## perovskite SrZrO3 with 2 Y for Zr and 1 O vacancy in 8 formula units, lowest arrangement found, stress-free, space group Pm, pseudocubic axes a ≤ b ≤ c
PBEsol on r²SCAN+rVV10 geometries results
remark: not checked against measurements
average BEC of Y along a: 2.92 e
⟨Z*<sub>bb</sub>⟩ of Y: 4.36 e
average Born effective charge of Y along the c axis: 4.41 e
average BEC of O along a: -2.66 e
⟨Z*<sub>bb</sub>⟩ of O: -2.71 e
average Born effective charge of O along the c axis: -2.71 e